Simulation summary

* diamond-cubic Ge, Mg_Ge, at the measured lattice, charge -1, spin 1/2, about Cs symmetry, nucleus: Ge with 3 Ge at 2.42 Å and 1 Mg at 2.57 Å, with the most spin: r²SCAN on HSE06 geometries (remark: not fully relaxed; probably depends on the cell's size; sensitive to the k-mesh; the isotropic part lacks core polarization) isotropic ⁷³Ge hyperfine coupling a -17.8 MHz, axial ⁷³Ge hyperfine coupling b (A∥ = a + 2b) -10.1 MHz
* β-Si3N4, Hf_Si–V_N center, on the N site with 3 Si neighbours at a mean 1.73 Å, net spin 1 μB at charge +2 and 0 μB at charge +1: DD-r²SCAN + one-dimensional multiphonon theory with HSE06 coupling (remark: one charge is never the lowest (negative U); one vibration describes it poorly; other routes probably dominate; such values missed their lab check badly, and real capture can be far faster) direct multiphonon capture cross-section at 300 K (hole capture at charge +1) 1.4e-21 cm²